DFT results

transition-state theory on optB88-vdW//r²SCAN+rVV10 predicts that the reaction [C4H9O3P]H* + MoCl5 → [C4H9O3P]MoCl4* + HCl at a full inhibitor layer of butylphosphonic acid (bound by BuPO3H2 + OH* → PC4H10O3* + H2O; 3.4 per nm²) on amorphous SiO2 with 4.1×10¹⁴ OH/cm² (cell footprint 1.45 nm², gas pressure set to 10 Pa) (remark: not checked against measurements; a chelated product may be lower; one patch of a glass that a learned potential made; the slab has a lower form; with estimated vibrations) has a Arrhenius activation energy of desorption of the gaseous product (400 °C) of 0.78 eV and a log10 of the rate constant of desorption of the gaseous product in s⁻¹ (400 °C) of 10.4.